Calculated properties

- initially bare Cu(110), after adsorbing 22.3 O per nm², 0.72 nm² cell: r2SCAN+rVV10 (remark: a rebuilt layer, which a real surface needn't reach; from a provisional projection; r2SCAN+rVV10's magnetism here may be an artefact) avg. ICOHP (Cu–Cu back bonds, intact), before modification, surface Cu binding 1 added O -0.84 eV, final-state average ICOHP of the unbroken back bonds to Cu of surface Cu atoms having 1 added O neighbours -0.75 eV